Simulation summary

Calculations on a Cr atom (in CrHO3; bonded to 3 O, and to O of the surface) of the adsorbed product of the step O-CrO2Cl* + H2O → O-CrO2(OH)* + HCl (earlier: CrO2Cl2 binds at O-H and loses Cl as HCl) on (101) surface of α-cristobalite SiO$_{2}$ with a single-silanol density of 4.9 nm⁻² (θ = 0.61 nm⁻²) with PBEsol ΔSCF on r2SCAN+rVV10 geometries (remark: its lab check passed, but had no case like this; its calibration, in a metal, may not carry over; the product may have lower forms; less sure, as electrons probably drifted into a level that the hole pulls down; functionals disagree widely; less sure for a transition metal in a compound) yield a Cr 2p3/2 BE (vs. E$_{vac}$ of the adsorbate-free surface, one-point calibration to experiment) of 585.22 eV. With PBEsol, we obtain for an Al interstitial defect in alpha-Ga$_{2}$O$_{3}$ (in the q = +3 charge state) an on-site IFC of Al (softest axis) of 18.3 eV/Å², an on-site IFC of Al (intermediate axis) of 18.3 eV/Å² and a maximum principal value of the onsite force-constant tensor Φ$_{ii}$ of the aluminum atom of 31.2 eV/Å². Calculations on perovskite SrHfO3 with 1 Bi for Sr and 1 K for Sr in 8 formula units (lowest arrangement found, stress-free, space group Pm, pseudocubic axes a ≤ b ≤ c, single domain at 0 K and fixed strain) with PBEsol (remark: not checked against measurements; the field probably drives it into or near another form; the cell is polar, so this may be a frozen ferroelectric's response) yield a dielectric constant along a between fields of ±1 MV/cm of 92.1, an induced polarization along the a axis at E = 1 MV/cm of 8.06 μC cm⁻² and an ESD at 1 MV/cm along a of 4.19 J/cm³. Calculations on the reaction Co(NMe3)2* + 2 Cl* → CoCl2(NMe3)2(g) at the added Co atom (originally bonded to 4 Cl) on CoCl$_{2}$(10$\bar{1}$4) carrying one additional CoCl$_{2}$ formula unit (periodic surface cell, 1.49 nm² in area) with rev-vdW-DF2//r2SCAN+rVV10 (remark: not checked against measurements) yield an etch product desorption energy of 1.17 eV.